Calculated properties

ordered ZnSe<sub>0.25</sub>S<sub>0.75</sub> (space group P-43m), indium on the zinc site (In<sub>Zn</sub>), an ordered alloy | r2SCAN (remark: this charge state isn't settled) | indium Bader net charge at a total defect charge of +1 1.32 e | indium Bader net charge at a total defect charge of -1 0.64 e